LDA gives Ga2AlBN4 (P3m1) a me* of 0.34 m0. r²SCAN gives RbCuTe (P63/mmc) a me* of 0.14 m0. HSE gives LiScNiPb (F-43m) a me* of 0.65 m0. r²SCAN predicts that Zn2SiO4 (zinc orthosilicate) (I-42m, tetragonal) has a me* of 0.37 m0. MS1 predicts that Ba2ZnAsP (Ima2, orthorhombic) has a me* of 0.54 m0. GGA-PBEsol gives KLiS (P-6m2, hexagonal) a me* of 0.34 m0. GGA-PBEsol gives AgPbSeI (R3m, rhombohedral) a me* of 0.29 m0. mBJ gives ordered Ga0.25Al0.75As0.75Sb0.25 (Pmm2, orthorhombic) (remark: doubtful) a me* of 0.20 m0.